Computed values

ferroelectric o-phase (Pca21) Hf0.5Zr0.5O2 (001) layer between two grounded W (110) contacts, 8 cation planes thick, ordered alloy, bcc W strained to fit the film, abrupt single-domain model, polarization counted from cubic fluorite, polarized from bottom to top, with one added O atom in the top electrode, one per 79 Å², neutral cell by r²SCAN+rVV10 (remark: not checked against measurements) → distance from the added O to the nearest W after relaxation 1.97 Å